First-principles data

r2SCAN on r2SCAN+rVV10 geometries gives a surface Ru atom (bonded to H, 6 Al and 4 Ru, and to C of the adsorbate; level with the adsorbate-free surface's top heavy atom) beside reacted Sn(NMe2)4 (split into C6H18N3Sn (on Al and Ru) and C2H6N (on Al and Ru)) on clean RuAl(110) (coverage = 1.00/nm2) (remark: other products may be lower) a net Bader charge of the ruthenium atom in the ground state of -1.63 e and an atoms-in-molecules (AIM) charge on Ru with the core vacancy present and its charge counted of -1.50 e.

harmonic transition-state theory on RPBE//rev-vdW-DF2 predicts that the dissociation of adsorbed MoCl into adsorbed Mo and Cl on Mo(110) with 23.2 preadsorbed B atoms per nm² (supercell area of 1.12 nm²) has a log10 k_f(200 °C) in s⁻¹ of -10.3, a log10 k_f(300 °C) in s⁻¹ of -6.4, a log10 k_f(400 °C) in s⁻¹ of -3.7 and a log10 of the backward rate constant in site⁻¹ s⁻¹ at 300 °C and unit coverages of 8.2.